DFT results

diffusion of N along a Σ9 (221)[1-10] symmetrical tilt grain boundary in body-centred cubic Mo; RPBE (remark: the same calculation in r2SCAN missed its lab check); E(substitutional N) − E(most stable N state there): 0.43 eV; relative stability of the N interstitial (energy above the lowest-energy N state there): 0.00 eV